Computed values

When COOH adsorbed on Ir(211) precovered with 1.6 hfac per nm² (1.82 nm² cell, hfac: hexafluoroacetylacetonate) is calculated with optB88-vdW//rev-vdW-DF2 (remark: the same calculation in rev-vdW-DF2 missed its lab check on clean surfaces), the E_form (ref. H₂O(g), CH₄(g), H₂(g)) is 0.38 eV. We ran RPBE//rev-vdW-DF2 on Me-amd adsorbed on Ru(10-15) precovered with 13.3 O per nm² (1.35 nm² cell, Me-amd: N,N'-dimethylacetamidinate) (remark: the same calculation in rev-vdW-DF2 missed its lab check on clean surfaces; the layer rearranges into a higher form than its reference, and a lower one may exist; the search may have missed a lower arrangement of the layer) and found that its E_form (ref. CH₄(g), NH₃(g), H₂(g)) is 5.75 eV and its E_ads − E_ads(clean surface), positive if weaker is 1.72 eV. We ran optB88-vdW//rev-vdW-DF2 on OH adsorbed on Rh(111) precovered with 1.3 (Cp) per nm² (1.57 nm² cell) (remark: the same calculation in rev-vdW-DF2 missed its lab check on clean surfaces) and found that its formation energy ΔE_f with respect to gaseous H₂O and H₂ is -0.08 eV.